Computed values

| Crystal | Space group | System | Method | Remark | Result |
|---|---|---|---|---|---|
| Mg2Pt9Ag | P4/mmm | - | r2SCAN | - | a-axis lattice constant 3.937 Å; c-axis lattice parameter 11.86 Å |
| Hg2Zn3S4Se | I-4m2 | neutral Zn-on-Hg antisite, 30-atom cell, from the pure elements | optB88-vdW | doubtful: it includes the strain energy of another functional's geometry | E_form -1.28 eV |
| ScZn2Ga2 | I4/mmm | substitutional Tl on the Ga site, 1 in 10 | HSE12 | - | density of states within about 0.4 eV of the Fermi energy 0.186 states/eV per atom |
| TiIr4Zn2Ga | P4/mmm | - | r2SCAN+SOC | - | density of states within about 0.4 eV of the Fermi energy 0.200 states/eV per atom |
| RuPt4Cu2Al | P4/mmm | neutral missing Cu atom (next to 8 Pt and 4 Ru), 32-atom cell | r2SCAN+D3(BJ) | - | density of states within about 0.4 eV of the Fermi energy 0.853 states/eV per atom |
| LaRh2Cu4 | I4/mmm | - | HSE06 | - | density of states within about 0.4 eV of the Fermi energy 0.588 states/eV per atom |
| Ta2TiSiC4 | P3m1 | - | PET-OMAD-S (machine-learned potential) | - | B0 196 GPa |
| ordered W0.0625Mo0.9375 | Cmmm | - | PBEsol+DMFT | - | maximum PM-phase persistent d-shell moment 0.079 Bohr magnetons; max. instantaneous d moment 1.749 Bohr magnetons |